First-principles data

| crystal | case | theory | result |
|---|---|---|---|
| gaseous Cu(OH)(iPr-amd) | name: (N,N'-diisopropylacetamidinato)(hydroxo)copper | ωB97M-V//ωB97X-D3(BJ) | N 2p weight in the hole orbital created by vertical ionization 83 %; C 2p weight in the hole orbital created by vertical ionization 7 %; rms radius of the hole orbital for vertical ionization 1.9 Å |
| gaseous In(OH)(Me-amd)2 | name: bis(N,N'-dimethylacetamidinato)(hydroxo)indium | ωB97M-V//ωB97X-D3(BJ) | N 2p weight in the hole orbital created by vertical ionization 87 %; H 1s weight in the hole orbital created by vertical ionization 10 %; rms radius of the hole orbital for vertical ionization 1.8 Å |